With DFT-LDA, we obtain for C₄H₄GaI₃N₂ (P1̄) (remark: doubtful) a direction-averaged hole mass mh (harmonic mean) of 2.253 m0.

With TM, we obtain for CsAlAsH (P3m1) (+2.4% biaxial strain parallel to (0001), zero out-of-plane strain) an electron effective mass of 0.19 m0.

With DFT (PBEsol), we obtain for RuCo₃NiAg₃ (P1) (ordered, space group P1, 47% unlike pairs) a D_calc of 10.37 g/cc, a mean nearest-neighbour (NN) spacing of 2.470 angstrom, a length of lattice vector a of 4.901 angstrom, a b lattice parameter of 5.254 angstrom and a lattice parameter c of 8.833 angstrom.

With DFT (PBEsol), we obtain for tetragonal HfO₂ (uniaxial strain ε = +1.6% along [110]) (remark: doubtful: the result may have an error that comes from the set-up or the analysis) an electron effective mass of 0.78 m0.

With r2SCAN meta-GGA, we obtain for Pb₂BeSTe₂ (I4/mmm) an electron effective mass of 0.30 m0.

Calculations on Sn₆Si₃C (I4̄m2) (at 1 GPa) with DFT (PBEsol) (remark: doubtful) yield a DOS near EF (about ±0.2 eV) of 0.185 states/eV per atom.

With DFT (PBEsol), we obtain for ordered MgGe₀.₅Si₀.₅O₃ (Cc) a calculated minimum vertical band gap of 3.429 eV.

With evGW0@r²SCAN, we obtain for Ca3CdS4 (Pmmm) a calculated band gap of 3.75 eV.

With DFT (PBEsol), we obtain for Ta₂Ir₅Fe (Amm2) (remark: doubtful) a maximum local spin moment of 0.793 Bohr magnetons.

With r²SCANh, we obtain for GaAl5B2N8 (P3m1) a calculated band gap of 4.66 eV.

Calculations on Ag₅Pd₅Sn₂ (Pmm2) (ordered, space group Pmm2, 17% unlike pairs) with r2SCAN meta-GGA yield a mean atomic volume of 17.0 Å³/atom.

Calculations on SnSi5C3Ge3 (P3m1) with r2SCAN meta-GGA (remark: doubtful) yield a DOS near EF (about ±0.4 eV) of 0.205 states/eV per atom.